Calculated properties

Q: What does HSE06 hybrid DFT give for an As vacancy near the interface of pseudomorphic In₀.₅Ga₀.₅As on InP(001) (0.8 Å into the In0.5Ga0.5As from interface 1, at a site bonded to 1 Ga + 3 In) (remark: one site in one model; one charge is only metastable; this method missed its lab check)?
A: The position of the vertical +2 → +1 level above the top of the valence band of In₀.₅Ga₀.₅As is 0.16 eV, the Franck-Condon relaxation energy in charge state +1 after the vertical transition from +2 is 0.66 eV and the configuration-coordinate difference ΔQ between the +2 and +1 charge states is 10.9 amu^½ Å.

Q: What does BEEF-vdW on rescaled rev-vdW-DF2 geometries give for outward migration of oxygen at Rh(111) (the most weakly bound atom of an adsorbed layer of 14.2 O atoms/nm² (8 per cell), with the others left on the surface, from its most stable site up to 2.15 Å deep to that on the surface) (remark: not checked against measurements; the saddle leads to a state with a displaced host atom)?
A: The overall classical barrier height (ZPE excluded) is 1.04 eV.